compound; system; method; remark; gallium-71 quadrupolar coupling C_Q [MHz]
amorphous phase of InGaZnO4 (270 K/ps quench); Ga atom (bonded to 4 O at 1.82 to 1.90 Å), quenched structure 3, no defects; HSE06 on r2SCAN geometries; "such values missed their lab check; a learned potential made the glass; the sign means little, as η is near 1"; -12.4